Simulation summary

Calculations on LaGaOSeS (P21/m) with PBEsol+D3(BJ) (remark: doubtful: it includes the strain energy of another functional's geometry) yield a mixing energy relative to LaGaOS2 and LaGaOSe2 in the Pbcm structure of 7.844 meV atom⁻¹.